Q: What does r2SCAN give for In3Au4Ba2Sb (space group P-4m2)?
A: The volume is 26.6 Å³ per atom.

Q: What does r2SCAN give for KPH2S2 (space group C2/c)?
A: The volume is 22.2 Å³ per atom.